DFT results

Cd2SnSSe2 (P3m1) was studied in PBEsol (remark: doubtful), where its density of states within about 0.4 eV of the Fermi level equals 0.093 states/eV per atom.
Within rev-vdW-DF2, an atomically thin sheet of HfPtS2Se2 (Pm) (number of layers: 2) (remark: doubtful: the gap is so narrow that the bands may be inverted) is found to have a mean electron effective mass of 0.48 m_e.
Within PBEsol, the (010) face of CoFe (Cmmm) (film thickness 8.0 Å) is found to have a mean distance to the nearest neighbour of 2.378 Å, a distance between the film's outermost nuclei of 6.089 Å and a shortest distance between two atoms of 2.340 Å.
Within RPBE, the (010) surface of LiB2C4 (Amm2) (11.8 Å film) (remark: doubtful: it includes the strain energy of another functional's geometry) is found to have a surface energy of 3.38 J/m2.
Within AM05, Cu substituting for K in RbKCl2 (P4/mmm) (1 in 8) is found to have a substitution energy of 4.25 eV.
Within PBE, the (0001) face of TaW3 (R-3m) (film thickness 3.7 Å) is found to have a density of states within about 0.2 eV of the Fermi level of 1.205 states/eV per atom.
The (100) face of CeRh2P2 (P4/nmm) (film thickness 6.2 Å) was studied in WC, where its work function equals 4.00 eV.
A substitutional Sr impurity at the Ba site (site 2 of 2) in Ba3Zr2HfO9 (P-3m1) (substituted fraction x = 1/6) was studied in HSE06@PBE, where its theoretical gap between filled and empty levels equals 5.102 eV.
Within PET-OMat-S (machine-learned potential), a substitutional In impurity at the Zn site in Na2ZnGeO4 (C2/m) (substituted fraction x = 1/4) is found to have a substitution energy of 1.04 eV.
A substitutional Fe impurity at the B site in wurtzite boron monophosphide (substituted fraction x = 1/18) was studied in PBE, where its net spin moment of the cell equals 1 μB and its largest spin moment on one atom equals 0.685 μB.
Within LDA, the (100) face of PdNiGe2 (Pmn2_1) (film thickness 3.5 Å) is found to have a work function of 5.04 eV.
NaLiTi2O4 (C2/m) was studied in MACE-MPA-0 (machine-learned potential), where its volume equals 10.3 Å³/atom.
Within PBE, a neutral native O interstitial in LaScNb2O8 (I-4) (calculated in a cell of 24 atoms) is found to have a largest shift of a host atom of 0.289 Å.
Ag2Nb2N3F3 (C2) was studied in PBE, where its theoretical widest gap near the Fermi level equals 1.246 eV and its theoretical gap between filled and empty levels equals 1.246 eV.
A substitutional P impurity at the O site (next to 2 Ti) in Y3TiO6 (P-62m) (8.33% P substitution) was studied in r2SCAN, where its lattice constant a equals 6.930 Å, its lattice constant c equals 4.333 Å, its mean distance from the doped site to its 2 nearest neighbours equals 2.297 Å and its change in volume per atom equals 5.319 %.
Co2NiSn2S2 (C2/m) was studied in PET-OMat-S (machine-learned potential), where its formation energy equals -0.36 eV/atom.
GdYGe2 (Amm2) was studied in PET-OMat-S (machine-learned potential), where its bulk modulus equals 68 GPa.
A substitutional Sn impurity at the Sc site in YSc2InN4 (I4/mmm) (substituted fraction x = 1/8) was studied in PBE, where its theoretical widest gap near the Fermi level equals 0.952 eV and its theoretical gap between filled and empty levels equals 0.000 eV.
A substitutional Hf impurity at the Sc site in thortveitite (scandium pyrosilicate) (C2/m) (substituted fraction x = 1/6) was studied in LDA, where its theoretical gap between filled and empty levels equals 0.000 eV.
Within PBE0@PBE, an atomically thin sheet of PbSnO2 (P4/nmm) (number of layers: 4) is found to have an electron affinity of 3.42 eV.
Within PBE, O substituting for N in HfNb3C2N2 (P-6m2) (1 in 8) is found to have a density of states within about 0.4 eV of the Fermi level of 0.370 states/eV per atom.
Within PBEsol, HfZrN2 (C2/m) is found to have a density of states within about 0.4 eV of the Fermi level of 0.310 states/eV per atom.
A neutral Ti vacancy defect (site 3 of 3) in TiSiC2 (P3m1) (36-atom supercell, referenced to the pure elements) was studied in PBEsol, where its formation energy equals 7.57 eV.
WMoGeSi3 (P4mm) was studied in PBEsol, where its density of states within about 0.4 eV of the Fermi level equals 0.152 states/eV per atom.
The (100) face of HfThSi2O8 (I-4m2) (film thickness 10.3 Å) was studied in PBEsol, where its electron affinity equals 2.83 eV.
Within PBEsol, Cd substituting for In (site 2 of 2) in Ag3Cu3In2 (Pmm2) (12.5% Cd) is found to have a lattice constant a of 3.343 Å, a lattice constant b of 4.318 Å, a lattice constant c of 8.692 Å, a mean distance from the doped site to its 12 nearest neighbours of 2.856 Å and a change in volume per atom of -0.124 %.
Within LDA, an atomically thin sheet of TaWMoS6 (Cm) (number of layers: 2) is found to have a work function of 6.11 eV.
A neutral H interstitial in epsilon-HfH2 (I4/mmm) (48-atom cell) was studied in r2SCAN, where its density of states within about 0.4 eV of the Fermi level equals 0.187 states/eV per atom.
A neutral Ge vacancy defect (site 1 of 3) in Ge3Si3N8 (Pm) (calculated in a cell of 28 atoms) was studied in PBE, where its net spin moment of the cell equals 4 μB and its largest spin moment on one atom equals 0.941 μB.
Within PBE, KLaTi2O6 (I-42m) (remark: doubtful: it includes the strain energy of another functional's geometry) is found to have a formation energy of -2.97 eV/atom.
YSc2AlN4 (Cm) was studied in PET-OMAD-S (machine-learned potential), where its lowest optical phonon at the zone centre (negative if imaginary) equals 180.4 cm⁻¹.
Within LAK, ScIn2AlO6 (R3) (remark: doubtful: it includes the strain energy of another functional's geometry) is found to have a formation energy of -2.75 eV/atom.